Computed values

one Re adatom on unsupported graphene with a four-atom hole (a C and its three first neighbours) whose 6 dangling bonds are each passivated by one H
functional: r²SCAN+rVV10
remark: this method missed its lab check
formation energy of the pass-through transition state, referenced to bulk Re: 6.52 eV
energy difference between the penetration transition state and an adatom on the pristine sheet, positive if the transition state is higher: -1.28 eV